Calculated properties

Q: What does PBEsol+DMFT at 600 K with U = 4.5 eV give for Cl6Cs2Mo in Fm-3m (u: 4.5, double counting: following, bands: pbesol, kelvin: 600)?
A: The magnetic-ion character at the poorer band edge in DMFT, set to 0 if gapless or if a wide band determines the gap is 0.00 %.

Task: estimate the r²SCAN+rVV10 result for Rb12GaGe4NbS18 in Cm.
Answer: heat of formation -1.18 eV per atom

Task: estimate the r2SCAN meta-GGA result for CoIn2Nd in Pmma.
Answer: density 7.95 g/cm3, energy relative to the most stable decomposition products 118 meV atom⁻¹ and total DOS at the Fermi energy 0.62 per eV per atom

Task: estimate the r2SCAN meta-GGA result for LaO2Zr in Fd-3m.
Answer: density 7.67 g/cm3, energy relative to the most stable decomposition products 275 meV atom⁻¹, E_coh per atom 6.60 eV per atom and total DOS at the Fermi energy 0.55 per eV per atom